DFT results

Q: What does PBEsol give for the neutral Sb<sub>Se</sub> defect in La<sub>4</sub>SbP<sub>2</sub>Se (space group P2/m) (32-atom supercell, referenced to the pure elements)?
A: The formation energy is 1.90 eV.

Q: What does rSCAN give for the neutral V<sub>O</sub> defect (next to 1 Ge and 2 Si) in GeSiO<sub>4</sub> (space group P2<sub>1</sub>/c) (36-atom supercell, referenced to the pure elements) (remark: doubtful: it includes the strain energy of another functional's geometry)?
A: The formation energy is 5.79 eV.

Task: estimate the GAM result for a neutral Co-on-Pt antisite in Ca2CoPtN (space group P4/mmm) (30-atom cell, from the pure elements) (remark: doubtful: it includes the strain energy of another functional's geometry).
Answer: formation energy 2.57 eV

Task: estimate the r²SCAN result for the neutral O<sub>i</sub> defect in NbFePb<sub>2</sub>O<sub>6</sub> (space group Amm2) (30-atom supercell, referenced to the pure elements) (remark: not the ground state; doubtful: it includes the strain energy of another functional's geometry).
Answer: formation energy 1.77 eV

Q: What does SevenNet-0 (machine-learned potential) give for a neutral O interstitial in Lu2O2Se (space group P63/mmc) (30-atom cell, from the pure elements)?
A: The formation energy is -0.85 eV.

Task: estimate the optB88-vdW result for the neutral Al<sub>Sb</sub> defect in Al<sub>2</sub>GaAs<sub>2</sub>Sb (space group Imm2) (30-atom supercell, referenced to the pure elements) (remark: doubtful: it includes the strain energy of another functional's geometry).
Answer: formation energy 1.80 eV

Task: estimate the r²SCAN+SOC result for the neutral V<sub>Cu</sub> defect in Cu<sub>2</sub>AgAu (space group Pmmm) (32-atom supercell, referenced to the pure elements) (remark: doubtful: it includes the strain energy of another functional's geometry).
Answer: formation energy 0.45 eV

Q: What does r²SCAN+D3(BJ) give for the neutral V<sub>Sb</sub> defect (site 1 of 7) in Ga<sub>7</sub>InPSb<sub>7</sub> (space group Cm) (32-atom supercell, referenced to the pure elements) (remark: doubtful: it includes the strain energy of another functional's geometry)?
A: The formation energy is 2.79 eV.

Task: estimate the r²SCAN result for the neutral V<sub>Ag</sub> defect in Al<sub>2</sub>AgTi (space group I-4m2) (36-atom supercell, referenced to the pure elements).
Answer: formation energy 1.53 eV

Q: What does HSE06 give for the neutral V<sub>Nb</sub> defect in Ni<sub>3</sub>Nb<sub>2</sub>Si (space group P6<sub>3</sub>/mmc) (36-atom supercell, referenced to the pure elements) (remark: doubtful: it includes the strain energy of another functional's geometry)?
A: The formation energy is 1.38 eV.

Task: estimate the PET-MAD-S 1.6 (machine-learned potential) result for a neutral Cu vacancy (site 2 of 2) in SrCu (space group Pnma) (32-atom cell, Cu-rich).
Answer: formation energy 0.44 eV

Task: estimate the PBEsol result for the neutral V<sub>O</sub> defect (next to 4 Cr) in CaTi2O4-type Cr<sub>2</sub>MgO<sub>4</sub> (42-atom supercell, referenced to the pure elements) (remark: not the ground state).
Answer: formation energy 4.88 eV

Task: estimate the SevenNet-0 (machine-learned potential) result for the neutral Sb<sub>P</sub> defect (site 1 of 2) in Al<sub>6</sub>P<sub>2</sub>As<sub>3</sub>Sb (space group Pm) (72-atom supercell, referenced to the pure elements).
Answer: formation energy 1.07 eV

Q: What does HSE06 give for the neutral V<sub>Cl</sub> defect in a sheet of HgTeCl (36-atom supercell, referenced to the pure elements) (remark: doubtful: it includes the strain energy of another functional's geometry)?
A: The formation energy is 2.69 eV.

Q: What does LDA give for the neutral v<sub>Cu</sub> defect (next to 4 Al, 2 Cu and 2 V) in Al<sub>2</sub>Cu<sub>5</sub>V (space group Pmmm) (32-atom supercell, referenced to the pure elements) (remark: doubtful: it includes the strain energy of another functional's geometry)?
A: The formation energy is 1.27 eV.

Q: What does r²SCAN give for the neutral V<sub>Fe</sub> defect in SnRh<sub>2</sub>Fe (space group I4/mmm) (32-atom supercell, referenced to the pure elements)?
A: The formation energy is 0.67 eV.

Task: estimate the SevenNet-0 (machine-learned potential) result for the neutral V<sub>O</sub> defect (next to 1 Si) in SnCd<sub>2</sub>SiO<sub>6</sub> (space group R3) (40-atom supercell, referenced to the pure elements).
Answer: formation energy 3.72 eV

Task: estimate the MACE-MPA-0 (machine-learned potential) result for the neutral V<sub>Ge</sub> defect (next to 3 Co, 2 Ge and 6 Pd) in CoPdGe (space group P-62m) (27-atom supercell, referenced to the pure elements) (remark: not the ground state).
Answer: formation energy 0.92 eV

Task: estimate the r²SCAN result for the neutral V<sub>Bi</sub> defect in BiPd<sub>5</sub>Se (space group P4/mmm) (28-atom supercell, referenced to the pure elements).
Answer: formation energy 1.99 eV

Task: estimate the HSE06 result for the neutral V<sub>Fe</sub> defect in Pd<sub>7</sub>Fe (space group Fm-3m) (in the iron-rich limit, using a cell of 32 atoms) (remark: doubtful: it includes the strain energy of another functional's geometry).
Answer: formation energy 1.86 eV

Task: estimate the r²SCAN+D3(BJ)-ATM result for the neutral V<sub>Ti</sub> defect (14-fold site) in GaTi<sub>5</sub>Si<sub>2</sub> (space group I4/mcm) (32-atom supercell, referenced to the pure elements) (remark: doubtful: it includes the strain energy of another functional's geometry).
Answer: formation energy 3.08 eV

Q: What does r²SCAN give for a neutral O vacancy (site 3 of 5) in YAgW2O8 (space group C2/m) (24-atom cell, from the pure elements)?
A: The formation energy is 5.21 eV.

Task: estimate the r²SCAN result for the neutral Zr<sub>i</sub> defect in SnZr<sub>4</sub>S<sub>8</sub> (space group R-3m) (26-atom supercell, referenced to the pure elements).
Answer: formation energy -0.78 eV

Q: What does PBEsol give for the neutral B<sub>i</sub> defect in Co<sub>3</sub>Ta<sub>4</sub> (space group P6/mmm) (in the cobalt-rich limit, using a cell of 28 atoms)?
A: The formation energy is 0.32 eV.

Q: What does HSE06 give for the neutral Pb<sub>i</sub> defect in PbPtAsO<sub>6</sub> (space group P312) (27-atom supercell, referenced to the pure elements) (remark: doubtful: it includes the strain energy of another functional's geometry)?
A: The formation energy is 0.16 eV.

Q: What does MACE-MPA-0 (machine-learned potential) give for the neutral V<sub>Cu</sub> defect (next to 6 Cu and 6 Pt) in Cu<sub>3</sub>Pt<sub>2</sub> (space group P4<sub>2</sub>/m) (in the copper-rich limit, using a cell of 40 atoms)?
A: The formation energy is 1.41 eV.

Q: What does MACE-MPA-0 (machine-learned potential) give for the neutral V<sub>Sc</sub> defect in Hf<sub>2</sub>ScYP<sub>4</sub> (space group P2/m) (32-atom supercell, referenced to the pure elements)?
A: The formation energy is 3.36 eV.

Task: estimate the r²SCAN result for the neutral V<sub>Ga</sub> defect in GaPtMo<sub>6</sub> (space group Pm-3) (32-atom supercell, referenced to the pure elements).
Answer: formation energy 3.76 eV

Q: What does r²SCAN+D3(BJ) give for a neutral F vacancy (site 3 of 3) in PdF5 (space group C2/c) (36-atom cell, Pd-rich)?
A: The formation energy is -0.15 eV.

Task: estimate the rMS-RPBEl result for a neutral In-on-Au antisite in Au3In4 (space group I-43d) (28-atom cell, Au-rich) (remark: doubtful: it includes the strain energy of another functional's geometry).
Answer: formation energy 1.07 eV

Q: What does HSE06 give for the neutral V<sub>O</sub> defect (next to 1 Nb and 1 Ta) in NbTaSr<sub>2</sub>O<sub>6</sub> (space group P4/mmm) (30-atom supercell, referenced to the pure elements) (remark: doubtful: it includes the strain energy of another functional's geometry)?
A: The formation energy is 6.17 eV.

Q: What does HSE06 give for the neutral V<sub>O</sub> defect (site 1 of 2) in In<sub>2</sub>MgGeO<sub>6</sub> (space group R3) (40-atom supercell, referenced to the pure elements) (remark: doubtful: it includes the strain energy of another functional's geometry)?
A: The formation energy is 4.55 eV.